First-principles data

- Na₂CuTiS₄ (P6̄m2, No. 187), neutral antisite Cu on the S sublattice (Cu_S) (next to 3 Cu), 32-atom cell: PBEsol DOS within ~0.4 eV of EF 0.479 states/eV per atom